First-principles data

Compound  Case  Functional  Remark  Segregation energy from a substitutional site in bulk Ru (negative if bound) (most stable site) [eV]
Ge at the Σ7 (0001) twist grain boundary in hcp Ru  one solute atom per 1.33 nm²  r2SCAN meta-GGA  this method missed its lab check  -0.71